With PET-OMat-S (machine-learned potential), we obtain for Rh4NiCu5 (P3m1, #156) (+1% biaxial strain in (0001), no Poisson relaxation) a strain energy of 3.388 meV per atom and an avg. in-plane stress (+ = tension) of 4.066 GPa.